First-principles data

clean (111) facet of Cu, reaction HfCpCl3 → Hf(C5H5)Cl2* + Cl* (HfCpCl3 = trichloro(cyclopentadienyl)hafnium) at a full inhibitor layer of acetic acid (bound by AcOH → C2H3O2* + ½ H2; 6.7 per nm²), 1.48 nm² cell, gas at 10 Pa by transition-state theory on optB88-vdW//r2SCAN+rVV10 (remark: not checked against measurements; an unconfirmed saddle; the inhibitors move aside, over an unknown barrier; with estimated vibrations) -> log10 of the rate constant of the reaction from the adsorbed state in s⁻¹ (250 °C) 4.0